compound  system  theory  remark  slab energy in excess of the bulk crystal and free H2O at 0 K, divided by the total area of both surfaces [J m⁻²]  energy above the monoclinic bulk (space group P21/c), with H2O referenced to the free molecule at 0 K [meV per cation]
free-standing cubic (P-43m) HfO2(111) slab with 5 cation layers  2 H2O adsorbed on each surface per 44 Å² cell  one-shot HSE06 on r²SCAN+rVV10 orbitals and geometries  not checked against measurements; the film left that phase as it relaxed, and what it became depends on the search  0.064  202.6